formula  case  functional  Hirshfeld moment on Pb [Bohr magnetons]  total magnetic moment [Bohr magnetons]
lone lead atom on a free-standing one-layer 1T-PtSe2 membrane with one missing Se atom in the top face  at the transition state for passing through  r²SCAN+rVV10  0.00  0.0